Calculated properties

Crystal  Space group  Case  Theory  Remark  Lattice thermal conductivity along the most conductive direction at 300 K (BTE, r2SCAN+U) [W/(m K)]  Average lattice thermal conductivity of the isotopically pure crystal at 300 K (BTE, r2SCAN+U) [W/(m K)]  Lattice thermal conductivity along the a axis at 300 K from the Boltzmann transport equation with r2SCAN+U [W/(m K)]  r2SCAN+U phonon thermal conductivity in the b direction at 300 K from the Boltzmann transport equation [W/(m K)]  c-axis lattice thermal conductivity at 300 K from the Boltzmann transport equation with r2SCAN+U [W/(m K)]
CuCdO2  C2/m  temperature: 300  r2SCAN+U  without scattering by spins  16.42  12.29  9.26  16.42  9.55